Calculated properties

When Mo4S3Se4Te (space group Cm) (-1.6% uniaxial strain along [010]) is calculated with GFN1-xTB (tight binding), the hole mass (harmonic mean over directions) is 2.176 m_e. When Bi2Hf4KNaO12 (space group Pmm2) (+1% biaxial strain in the (100) plane) is calculated with DFT-PBEsol, the hole mass (harmonic mean over directions) is 1.797 m_e and the mean in-plane stress, positive in tension is 2.533 GPa. We ran DFT-PBEsol on half-Heusler PdSbSc (space group F-43m) (remark: doubtful: the gap is so narrow that the bands may be inverted) and found that its hole mass (harmonic mean over directions) is 0.305 m_e. We ran DFT-r2SCAN on Br6K5Rb (space group C2/m) and found that its hole mass (harmonic mean over directions) is 1.338 m_e. When 18R-ZnS (space group R3m) is calculated with DFT-PBEsol, the hole mass (harmonic mean over directions) is 0.386 m_e. In the lab, ZnS (phase not stated) shows a hole mass of 0.58 m_e. When Pb3SeO6 (space group P21/m) is calculated with r2SCAN+rVV10 (remark: doubtful), the hole mass (harmonic mean over directions) is 2.853 m_e. We ran PBEsol+D3 on SnSiO4 (space group P2) (+2% uniaxial strain along [010], other dimensions held) and found that its hole mass (harmonic mean over directions) is 4.000 m_e. We ran DFT-PBE on O6Pb2SnZr (space group I4mm) and found that its hole mass (harmonic mean over directions) is 0.623 m_e.